Simulation summary

| compound | symmetry | system | method | volume [Å³/atom] |
|---|---|---|---|---|
| Cu3ZnGa2 | P4/mmm | - | PET-OMat-S (machine-learned potential) | 14 |
| ordered Sn0.3Si0.7 | I-4m2 | -3% uniaxial strain along [110] | HSE06 | 24 |